Calculated properties

Crystal  System  Theory  Remark  Result
adsorbed SiF4 on 4H-SiC(0001):OH with every surface Si site bearing one OH  intact molecule, surface coverage 1.02 nm^-2  rev-vdW-DF2//r2SCAN+rVV10  not checked against measurements; an idealized termination  adsorption energy E_ads (negative = exothermic) -0.23 eV
SiMe(OMe)3 adsorbed on hydroxylated α-Al2O3(0001), with 15.3 bridging OH per nm²  intact molecule, surface coverage 0.73 nm^-2  ωB97M-V//r2SCAN+rVV10  not checked against measurements  adsorption energy E_ads (negative = exothermic) -0.90 eV
CH3CH(CH3)CH(CH3)CH3 adsorbed on the Ru(0001) surface  -  r2SCAN+rVV10//rev-vdW-DF2  the same calculation in rev-vdW-DF2 missed its lab check  E_ads (negative if bound) -0.89 eV; formation energy relative to CH4(g) and H2(g) 2.70 eV
OH on the chlorinated rutile TiO2(110) surface carrying 2.6 terminal and 2.6 bridging Cl atoms per nm²  intact molecule, surface coverage 0.87 nm^-2  RPBE-D3//r2SCAN+rVV10  not checked against measurements; depends on the slab's thickness; a bond of the surface opens  adsorption energy E_ads (negative = exothermic) -2.08 eV
adsorbed HCl on clean Pnma NiSi(010), with b the shortest cell edge  intact molecule, surface coverage 0.89 nm^-2  rev-vdW-DF2  not checked against measurements; the thin slab distorts; the surface is metastable, as it has a lower form; at best metastable, as a reacted form is lower in r2SCAN+rVV10  adsorption energy E_ads (negative = exothermic) -0.19 eV
Mo(C6H6)2 on am-SiO2 with a surface Si-CH3 concentration of 4.1×10¹⁴ cm⁻²  intact molecule, surface coverage 0.69 nm^-2  r2SCAN+rVV10  not checked against measurements; one small patch, and a learned potential made the glass  adsorption energy E_ads (negative = exothermic) -0.57 eV
SiHMe3 adsorbed on bare Si(100), with buckled dimers (p(2×2))  intact molecule, surface coverage 0.85 nm^-2  HSE06-D3//r2SCAN+rVV10  the same calculation in r2SCAN+rVV10 missed its lab check  adsorption energy E_ads (negative = exothermic) -1.04 eV
MoF4 on O/Mo(110) at an O precoverage of 8.0 atoms/nm²  lateral cell area: 1.12 nm²  RPBE//rev-vdW-DF2  the same calculation in rev-vdW-DF2 missed its lab check on clean surfaces; the layer rearranges into a higher form than its reference, and a lower one may exist  E_ads (negative if bound) -1.48 eV; change in adsorbate binding energy from the clean surface (positive = weakened, negative = strengthened) 1.29 eV
CH3OH adsorbed on the W(110) surface  -  optB88-vdW//rev-vdW-DF2  the same calculation in rev-vdW-DF2 missed its lab check  E_ads (negative if bound) -0.92 eV; formation energy referenced to gas-phase CH4, H2O and H2 0.23 eV
acetic acid adsorbed on bare bixbyite In2O3(111)  coverage 0.56 per nm², intact  RPBE-D3//r2SCAN+rVV10  at best metastable, as a reacted form is lower in r2SCAN+rVV10  adsorption energy E_ads (negative = exothermic) -0.49 eV
Mo(NMe2)4 adsorbed on TiN(111), with a full layer of O in the places of the next N  intact molecule, surface coverage 1.08 nm^-2  rev-vdW-DF2  not checked against measurements; an idealized termination; a bond of the surface opens  adsorption energy E_ads (negative = exothermic) -1.46 eV
SiH2Cl2 adsorbed on θ-TaN(0001), with a full layer of NH in the places of the next N  coverage 1.12 per nm², intact  r2SCAN+rVV10  not checked against measurements; an idealized termination  adsorption energy E_ads (negative = exothermic) -0.36 eV
Hdmap adsorbed on Si-terminated NiSi2(111)  Hdmap: 1-dimethylamino-2-propanol  RPBE//rev-vdW-DF2  the same calculation in rev-vdW-DF2 missed its lab check  E_ads (negative if bound) 0.08 eV; formation energy ΔEf with respect to gaseous CH4, H2O, NH3 and H2 5.72 eV
MeOH adsorbed on chlorinated monoclinic HfO2(-111), with 2.3 terminal Cl and 6.9 bridging Cl per nm²  intact molecule, surface coverage 0.76 nm^-2  RPBE-D3//r2SCAN+rVV10  not checked against measurements  adsorption energy E_ads (negative = exothermic) -0.27 eV
H2O on the GaN(0001) surface with three Cl atoms per four top-layer Ga  intact molecule, surface coverage 0.95 nm^-2  rev-vdW-DF2//r2SCAN+rVV10  not checked against measurements; distant slab atoms move, so it may depend on the cell's size; the slab has an unscreened polarization field  adsorption energy E_ads (negative = exothermic) -0.79 eV
acetylacetone (enol) adsorbed on β-Si3N4(0001) with 6.0 F and 6.0 NH per nm²  intact molecule, surface coverage 0.67 nm^-2  RPBE-D3//r2SCAN+rVV10  not checked against measurements  adsorption energy E_ads (negative = exothermic) -0.53 eV
SiMe3Cl adsorbed on hydroxylated monoclinic ZrO2(-111), with 4.5 bridging OH per nm²  coverage 0.75 per nm², intact  r2SCAN+rVV10  not checked against measurements; at best metastable, as a reacted form is lower in r2SCAN+rVV10  adsorption energy E_ads (negative = exothermic) -0.68 eV
NH3 adsorbed on graphite(0001)  intact molecule, surface coverage 0.77 nm^-2  r2SCAN+rVV10  -  adsorption energy E_ads (negative = exothermic) -0.15 eV
aniline adsorbed on fluorinated wurtzite ZnO(10-10), with 11.9 F per nm²  coverage 0.75 per nm², intact  HSE06-D3//r2SCAN+rVV10  not checked against measurements; the surface is metastable, as it has a lower form; a bond of the surface opens  adsorption energy E_ads (negative = exothermic) -1.32 eV
MeOH adsorbed on Ge(100)-(2×1), with one H on each dimer atom  intact molecule, surface coverage 0.78 nm^-2  HSE06-D3//r2SCAN+rVV10  not checked against measurements  adsorption energy E_ads (negative = exothermic) -0.30 eV
MeOH adsorbed on bare amorphous InGaZnO4  coverage 0.86 per nm², intact  ωB97M-V//r2SCAN+rVV10  not checked against measurements; one small patch, and a learned potential made the glass  adsorption energy E_ads (negative = exothermic) -1.53 eV
clean beta-phase Mo2N(001) substrate after CH4 adsorption  intact molecule, surface coverage 0.69 nm^-2  vdW-DF2  the same calculation in r2SCAN+rVV10 missed its lab check; the surface is metastable, as it has a lower form  adsorption energy E_ads (negative = exothermic) -0.14 eV
ZnEt2 adsorbed on Si0.5Ge0.5(100), with OH on each dimer's Si and H on its Ge, on alternate sides of the row  coverage 0.82 per nm², intact  r2SCAN+rVV10  not checked against measurements; one random arrangement of the alloy; at best metastable, as a reacted form is lower in r2SCAN+rVV10  adsorption energy E_ads (negative = exothermic) -0.85 eV
TiCl4 on clean Re(0001)  intact molecule, surface coverage 0.95 nm^-2  rev-vdW-DF2  the same calculation in r2SCAN+rVV10 missed its lab check  adsorption energy E_ads (negative = exothermic) -2.75 eV
F adatom on the Ir(211) surface with an initial Si areal density of 16.4 nm⁻²  lateral cell area: 1.09 nm²  r2SCAN+rVV10//rev-vdW-DF2  the same calculation in rev-vdW-DF2 missed its lab check on clean surfaces; the surface itself rearranges; the layer is metastable  E_ads (negative if bound) -5.43 eV; change in adsorbate binding energy from the clean surface (positive = weakened, negative = strengthened) -1.23 eV
Co(iPr-amd)2 adsorbed on Al/Co-terminated CoAl(110)  iPr-amd: N,N'-diisopropylacetamidinate  RPBE//rev-vdW-DF2  the same calculation in rev-vdW-DF2 missed its lab check; the program warned about an electronic state; may be bound too weakly, as this method favours another spin  E_ads (negative if bound) 0.74 eV; formation energy relative to Co(s), CH4(g), NH3(g) and H2(g) 19.18 eV
aniline adsorbed on bare RuO2(110)  intact molecule, surface coverage 0.85 nm^-2  rev-vdW-DF2  the same calculation in r2SCAN+rVV10 missed its lab check  adsorption energy E_ads (negative = exothermic) -2.34 eV
Al(N(CH3)2)F2 adsorbed on Al-terminated RuAl(100)  -  r2SCAN+rVV10//rev-vdW-DF2  the same calculation in rev-vdW-DF2 missed its lab check  E_ads (negative if bound) -3.24 eV; formation energy relative to Al(s), CH4(g), NH3(g), HF(g) and H2(g) -4.03 eV
P(CH3)3 adsorbed on the Cu(111) surface  -  RPBE//rev-vdW-DF2  the same calculation in rev-vdW-DF2 missed its lab check  E_ads (negative if bound) -0.48 eV; formation energy referenced to gas-phase CH4, PH3 and H2 1.24 eV
NH2CH2CH2NH2 adsorbed on Al/Ni-terminated NiAl(110)  -  RPBE//rev-vdW-DF2  the same calculation in rev-vdW-DF2 missed its lab check  E_ads (negative if bound) -0.57 eV; formation energy referenced to gas-phase NH3, CH4 and H2 2.32 eV
CF2 adsorbed on bare β-Ga2O3(010)  coverage 0.73 per nm², intact  RPBE-D3//r2SCAN+rVV10  not checked against measurements; the surface is metastable, as it has a lower form; at best metastable, as a reacted form is lower in r2SCAN+rVV10; a bond of the surface opens  adsorption energy E_ads (negative = exothermic) -2.38 eV